formula & space group & case & experiment & theory & result \\
\hline
tetragonal K$_2$SnGeCl$_6$ & P4/mmm & at 8 GPa & - & PBEsol & a-axis lattice constant 4.996 Å; c lattice constant 9.951 Å; crystal density 3.224 g/cc; mean nearest-neighbor separation 2.658 Å \\
trigonal tantalum carbide & P3m1 & at 4 GPa & TaC (cubic, Fm-3m) at ambient pressure: density = 14.4 g/cm³ (theoretical) & PBEsol & a-axis lattice constant 3.384 Å; c lattice constant 27.23 Å; crystal density 11.87 g/cc; mean nearest-neighbor separation 2.055 Å; d$_{min}$(C–first shell) 2.041 Å; distance from carbon to the furthest atom in its first coordination sphere 2.077 Å \\